α-quartz GeO2 (space group P3121), P on Ge's site next to Y on Ge's site, charge +1, spin 1/2, about C1 symmetry, nucleus: Ge with 4 O at 1.74 Å, 3.68 Å from the atom with the most spin by HSE06 (remark: a lower, rearranged state exists) => e²qQ/h of ⁷³Ge 11.5 MHz, η 0.82, spin density integrated over the atom's Voronoi cell 0.000 electrons